DFT results

sapphire (Al2O3), Pd_Al, charge -2, spin 1/2, about C1 symmetry, nucleus: Al with 6 O at 1.82 to 2.07 Å, 2.8 Å from the atom with the most spin; PBEsol on HSE06 geometries (remark: the isotropic part lacks core polarization); a_iso(²⁷Al) -3.58 MHz; b(²⁷Al) = (A_∥ − A_iso)/2 0.75 MHz